With r²SCAN+rVV10, we obtain for Sc3Zr3Si2P4S24Cl (P1) a density of 2.71 g/cm³, an energy above competing phases of 29 meV/atom and a cohesive energy of 4.64 eV/atom.
With DFT (r2SCAN), we obtain for Ti3MoN5 (C2/m) a density of 5.60 g/cm³, a cohesive energy of 6.32 eV/atom and a states at Fermi level of 0.15 per eV per atom.
With DFT (r2SCAN), we obtain for La2PtGe2 (I4_1md) a density of 8.26 g/cm³, an energy above competing phases of 40 meV/atom, a cohesive energy of 5.33 eV/atom and a states at Fermi level of 0.50 per eV per atom.
Calculations on α-sodium aluminum hexafluoride with DFT (r2SCAN) yield a density of 3.02 g/cm³, an energy above competing phases of -34 meV/atom and a cohesive energy of 4.61 eV/atom. In the lab, Na3AlF6 (P21/c) shows a density of 2.9 g/cm³ (monoclinic, 293 K).